DFT results

Compound & Symmetry & System & expt. & Theory & Remark & Result \\
\hline
A15 V$_3$Ge & - & vanadium-site Lu, 1 in 24 & - & r2SCAN meta-GGA & - & density of states within about 0.4 eV of the Fermi level 1.096 states/eV per atom \\
SrCeN$_2$ & #166 & - & - & r2SCAN+D3(BJ) & - & theoretical smallest direct gap 1.473 eV \\
orthorhombic silicon(IV) sulfide & - & Si-site Rh, 6.25% Rh & - & r2SCAN+rVV10 & - & theoretical widest gap near the Fermi level 1.148 eV; theoretical gap between filled and empty levels 0.504 eV \\
V4PdAu3Ni16 & P-43m & - & - & GGA-PBEsol & - & volume 11.7 Å³ per atom \\
Sc$_2$Ti$_6$As$_3$P & #38 & - & - & GGA-PBEsol & - & volume 16.1 Å³ per atom \\
ZrSnSe$_4$ & #2 & - & - & rVV10 & doubtful: it relaxed to a cell whose proportions differ from the given one's by over 8% & density of states within about 0.4 eV of the Fermi level 0.403 states/eV per atom; shear modulus (Hill average) 12.44 GPa; Young's modulus (Hill average) 33.25 GPa; Poisson's ratio (Hill average) 0.336 \\
HfSnS$_4$ & #156 & Hf-site Nb (site 1 of 2), 1 in 6 & - & r2SCAN+D3(BJ) & - & net spin moment of the cell 1 μB; largest spin moment on one atom 0.597 μB \\
PbMn$_2$I$_6$ & #12 & neutral antisite Pb on the I sublattice (next to 1 Mn and 2 Pb), 36-atom cell & - & BEEF-vdW & - & net spin moment of the cell 39 μB; largest spin moment on one atom 4.400 μB \\
YNb$_2$Al$_4$ & #139 & - & - & DFT-LDA & doubtful: the average over energy may be far from the value at the Fermi level itself, and can even change the other way & density of states within about 0.4 eV of the Fermi level 0.618 states/eV per atom \\
ditantalum silicide & #140 & Si-site Mo, 1 in 8 & - & optB88-vdW & - & density of states within about 0.4 eV of the Fermi level 0.711 states/eV per atom \\
Ir$_3$Cu & #12 & neutral missing Ir atom (next to 4 Cu and 8 Ir), 36-atom cell & - & r2SCAN+SOC & - & density of states within about 0.4 eV of the Fermi level 0.920 states/eV per atom \\
WVO$_4$ & #31 & (010) slab, 9.4 Å film & - & HSE06 hybrid DFT & doubtful: it includes the strain energy of another functional's geometry & surface energy 0.86 J/m² \\
yttrium sesquiselenide & #15 & (010) slab, 12.0 Å film & - & HSE06 hybrid DFT & - & theoretical band gap 2.79 eV \\
MgCd$_2$CuO$_4$ & #65 & - & - & GGA-PBEsol & - & energy of formation -1.24 eV per atom \\
NbRh$_5$ & - & (100) film, about 8 Å thick & - & rev-vdW-DF2 & - & density of states within about 0.2 eV of the Fermi level 1.379 states/eV per atom \\
Cu$_2$SiO$_3$ & #36 & - & - & SevenNet-0 (machine-learned potential) & - & lowest optical phonon at the zone centre (negative if imaginary) 55.15 cm⁻¹ \\
wurtzite aluminium nitride & #186 & - & refractive index 2.15 (at 413.3 nm) & SG4 & - & onset of strong absorption (10 per μm) 5.414 eV; reflectance at 589 nm 14.59 %; refractive index at 589 nm 2.236; extinction coefficient at 589 nm 0.000; refractive index at 193 nm 3.200; extinction coefficient at 193 nm 1.062 \\
Ba3SrTaNbO9 & P3m1 & - & - & GGA-PBEsol & - & volume 15.5 Å³ per atom \\
In$_2$GaAs$_2$Sb & #6 & - & - & PET-OMat-S (machine-learned potential) & - & energy of formation -0.20 eV per atom \\
BaMgGa$_3$ & #119 & neutral antisite Ba on the Mg sublattice, 25-atom cell & - & r2SCAN meta-GGA & - & density of states within about 0.4 eV of the Fermi level 0.366 states/eV per atom \\
Hf$_2$Ti$_3$Ge$_4$ & #14 & - & - & optB88-vdW & - & density of states within about 0.4 eV of the Fermi level 0.623 states/eV per atom \\
InGaAsSb & #17 & (110) slab, 17.3 Å film & - & HSE06 hybrid DFT & doubtful: it includes the strain energy of another functional's geometry & surface energy 0.45 J/m² \\
TaVMoC$_2$ & #160 & - & - & HSE06 hybrid DFT & - & density of states within about 0.2 eV of the Fermi level 0.509 states/eV per atom \\
Mg$_3$WO$_6$ & #14 & W-site Ta, 1 in 4 & - & r2SCAN meta-GGA & - & net spin moment of the cell 1 μB; largest spin moment on one atom 0.222 μB \\